r2SCAN meta-GGA run on LuScPt2Bi2 (space group R3m), Ag substituting for Pt (next to 4 Bi, 3 Lu and 1 Sc), 1 in 8 (remark: doubtful) finished: density of electronic states g(E) within roughly 0.4 eV on either side of the Fermi level = 0.188 states/eV per atom
MS2 run on PtSe4Ti (space group P-3m1, trigonal) finished: density of electronic states g(E) within roughly 0.4 eV on either side of the Fermi level = 0.255 states/eV per atom
DFT-LDA run on GaTi2 (space group P63/mmc, hexagonal), Ge substituting for Ga (Ge(Ga)), 1-in-12 replacement finished: density of electronic states g(E) within roughly 0.4 eV on either side of the Fermi level = 0.995 states/eV per atom
DFT (PBEsol) run on B11 CuTi finished: density of electronic states g(E) within roughly 0.4 eV on either side of the Fermi level = 0.619 states/eV per atom
r2SCAN+rVV10 run on Sn3SiGe4 (space group P3m1), neutral Ge vacancy (site 2 of 4), 32-atom cell finished: density of electronic states g(E) within roughly 0.4 eV on either side of the Fermi level = 0.194 states/eV per atom
DFT-LDA run on SeTeZr (space group P3m1, trigonal), neutral Se vacancy (V(Se)), 27 atoms per supercell finished: density of electronic states g(E) within roughly 0.4 eV on either side of the Fermi level = 0.379 states/eV per atom
r2SCAN meta-GGA run on LiPt2 (space group Fd-3m, cubic), Bi substituting for Li (Bi(Li)), dopant: Bi, 12.5% (remark: doubtful) finished: density of electronic states g(E) within roughly 0.4 eV on either side of the Fermi level = 0.333 states/eV per atom
WC run on Al2CoRu (space group Fm-3m, cubic) (remark: doubtful) finished: density of electronic states g(E) within roughly 0.4 eV on either side of the Fermi level = 0.509 states/eV per atom